free-standing (001) slab of polar orthorhombic (Pca21) Hf0.5Zr0.5O2 with 6 cation layers, polar axis c, Hf and Zr in alternate planes, with 2 H2O taken up on each face per 26 Å² cell, faces named by its polarization as cut / r²SCAN+rVV10 (remark: not checked against measurements; the film left that phase as it relaxed, and what it became depends on the search) / surface excess energy per unit area relative to the parent crystal and gaseous H2O at 0 K, averaged over both sides: -0.088 J/m² / energy measured from the monoclinic (P21/c) bulk and a reservoir of free H2O at 0 K: 15.1 meV per cation
a free-standing (111) film of 2 cation layers cut from cubic P-43m HfO2, bare / HSE06 on r²SCAN+rVV10 geometries (remark: not checked against measurements; the film left that phase as it relaxed, and what it became depends on the search) / surface excess energy per unit area relative to the parent crystal, averaged over both sides: 1.069 J/m² / energy measured from that of the bulk P21/c monoclinic structure: 924.7 meV per cation / abs. face-to-face vacuum-level offset: 0.00 eV
a free-standing (011) film of 8 cation layers cut from polar orthorhombic (Pca21) ZrO2, polar axis c, bare, faces named by its polarization as cut / PBEsol on r²SCAN+rVV10 geometries (remark: not checked against measurements; the film left that phase as it relaxed, and what it became depends on the search) / surface excess energy per unit area relative to the parent crystal, averaged over both sides: 1.186 J/m² / energy measured from that of the bulk P21/c monoclinic structure: 402.4 meV per cation / E_vac at the face with positive polarisation charge referenced to E_vac at the face with negative polarisation charge: 0.00 eV